Calculated properties

Compound & Symmetry & Theory & Result \\
\hline
PaCs2At6 & Fm-3m & r2SCAN+rVV10 & sizes of spin moments (with spin-orbit coupling, Pa) 1.00 μB \\
AlZn2Au4Ca & R-3m & r2SCAN & permittivity at 633 nm (ε1) -12; permittivity at 633 nm (ε2) 16 \\